Simulation summary

monoclinic HfO2 (space group P2_1/c, No. 14), Tc at the Hf position, charge 0, spin 3/2, about C1 symmetry, nucleus: O with 1 Tc at 1.93 Å and 2 Hf at 2.06 to 2.16 Å, 1.93 Å from the atom with the most spin by HSE → net p spin on the atom (in its PAW sphere) 0.063 electrons
θ-Al2O3, F at the O position next to interstitial H, charge -1, spin 1/2, on the O site with 3 Al at a mean 1.83 Å, about C1 symmetry, nucleus: O with 3 Al at 1.78 to 1.85 Å, 3.37 Å from the atom with the most spin by HSE (remark: this charge is never the stable one) → net p spin on the atom (in its PAW sphere) 0.022 electrons
BN (space group F-43m), N on B's site, charge +1, spin 1/2, about C3v symmetry, nucleus: N with 3 B at 1.51 Å, with the most spin by HSE → net p spin on the atom (in its PAW sphere) 0.416 electrons
C-type Y2O3, Al at the Y position next to a vacant O site, charge -1, spin 1/2, on the Y site with 6 O at a mean 2.28 Å, about C1 symmetry, nucleus: O with 4 Y at 2.24 to 2.34 Å, 6.18 Å from the atom with the most spin by HSE → net p spin on the atom (in its PAW sphere) 0.005 electrons